DFT results

| Crystal | Symmetry | Case | Functional | Near-Fermi-level density of states (DOS, window half-width ≈ 0.2 eV) [states/eV per atom] |
|---|---|---|---|---|
| Au5In2 | C2/c | (001) surface, 15.0 Å film | HSE06 | 0.270 |
| CuHfZr$_{2}$(110) slab | P4/mmm | film 6.7 angstroms in thickness | PBEsol | 1.504 |
| In$_{3}$La$_{3}$Pt$_{2}$Rh(10$\bar{1}$0) slab | P$\bar{6}$2m | film 19.9 angstroms in thickness | r²SCAN | 0.674 |
| TiNiCu2 | P21/m | (010) surface, 7.5 Å film | LDA | 0.777 |